DFT results

elemental silicon-I, Cu_i-Zn_Si complex, charge +1, spin 1, about C3v symmetry, nucleus: Cu with 1 Zn at 2.34 Å and 6 Si at 2.55 to 2.58 Å, part of the defect, 2.58 Å from the atom with the most spin | DD-PBE0 on HSE06 geometries (remark: transition-metal guests' couplings missed their lab check; the ground state is unsure; probably depends on the cell's size; the orbital term is left out, and may be large) | anisotropic part (A∥ − A_iso)/2 of the ⁶³Cu hyperfine interaction 3.53 MHz
α-aluminium oxide [R-3c], Cu_i, charge +2, spin 1/2, about Ci symmetry, nucleus: Cu with 6 O at 1.93 to 2.06 Å and 2 Al at 2.25 Å, part of the defect and with the most spin | HSE (remark: transition-metal guests' couplings missed their lab check; the orbital term is left out, and may be large) | anisotropic part (A∥ − A_iso)/2 of the ⁶³Cu hyperfine interaction -279 MHz
B4 zinc monoxide, Cu_Zn, charge 0, spin 1/2, about Cs symmetry, nucleus: Cu with 4 O at 1.89 to 2.01 Å, part of the defect and with the most spin | HSE (remark: transition-metal guests' couplings missed their lab check; its structure isn't quite that of the measured centre; the orbital term is left out, and may be large) | anisotropic part (A∥ − A_iso)/2 of the ⁶³Cu hyperfine interaction 305 MHz
low quartz (silicon(IV) oxide), Cu_i-C_Si complex, charge +2, spin 1/2, about C1 symmetry, nucleus: Cu with 3 O at 1.80 to 2.14 Å and 1 Si at 2.61 Å, part of the defect and with the most spin | DD-PBE0 on HSE06 geometries (remark: transition-metal guests' couplings missed their lab check; the orbital term is left out, and may be large) | anisotropic part (A∥ − A_iso)/2 of the ⁶³Cu hyperfine interaction 306 MHz